Calculated properties

Calculations on OH⁻-induced rupture of the Si–Si bond in the model silicon cluster SiH3-SiH3 in water (3 further explicit waters, etchant at 1 mol/L, associative path) with ωB97M-V/C-PCM//B3LYP-D4 (remark: this method missed its lab check) yield a ΔG of the reactant complex vs. separated reactants (25 °C) of 35.3 kJ mol⁻¹, a relative Gibbs energy of TS1 (Si-O formation, 25 °C, separated reactants taken as zero) of 43.5 kJ mol⁻¹, a free energy of intermediate 1 (adduct) at 25 °C with respect to the separated reactants of 28.6 kJ mol⁻¹, a Gibbs free energy of TS2 (Si–Si bond cleavage) relative to the separated reactants at 25 °C of 33.4 kJ mol⁻¹, a relative free energy of the bond-cleaved second intermediate bearing a new group on its center (25 °C, sum of isolated reactants set to zero) of 15.1 kJ mol⁻¹ and a free energy of the H-transfer transition state TS3 relative to the isolated reactants at 25 °C of 19.4 kJ mol⁻¹.

Calculations on the first transition state in the aqueous cleavage of the Si-O bond of Si(OH)2F-OSiH3 (a cluster model of SiO2) by acid hydrolysis with H3O⁺ (no further explicit waters, etchant at 1 mol/L, associative path; at this point: Si-O forms and H transfer) with B3LYP-D4/C-PCM yield a d(Si–O) for the bond to the leaving group of 1.752 angstrom, an imaginary frequency (absolute value) of 148 cm⁻¹, a bond-forming Si–O distance of 2.232 angstrom and an angle θ between the incipient bond and the bond to the leaving group (LG) of 76 degrees.

With r2SCAN on r2SCAN+rVV10 geometries, we obtain for a freestanding (210)-oriented brookite (Pbca) TiO2 film 3 cation layers thick (indexed on a 9.2 × 5.4 × 5.1 Å cell, bare) (remark: not checked against measurements) a γ_surf (mean of both faces) of 0.87 J m⁻² and a size of the vacuum-level shift from one face to the other of 0.00 eV.

Calculations on As-doped Si3Ge (P-4m2, 1.5×10²¹ cm⁻³, 12.5% of Ge sites substituted) (ordered alloy, periodic array of neutral dopants, at the undoped r2SCAN lattice, site symmetry -42m) with r2SCAN meta-GGA (remark: not checked against measurements) yield an interatomic distance from As averaged over its first nearest neighbors (1NN) of 2.431 angstrom, an As displacement from the substitutional site of 0.00 angstrom and a mean nearest-neighbour distance at the substitution site in the pristine host of 2.396 angstrom.